Calculated properties

α-cristobalite SiO2(101) with a single-silanol density of 4.9 nm⁻², band of the bend of OH bonded to Si (mixed with the Si-O stretch of OH bonded to Si; motion of the slab's own bonds; 5 modes per cell) at the reacting site after the step O-MoOCl3* + NH3 → O-MoOCl2(NH2)* + HCl (earlier: MoOCl4 binds at O-H and loses Cl as HCl), in-plane cell area of 1.6 nm² / PBEsol (remark: such values missed their lab check in r2SCAN+rVV10; the product may have lower forms) / harmonic wavenumber (intensity-weighted mean) 981 cm-1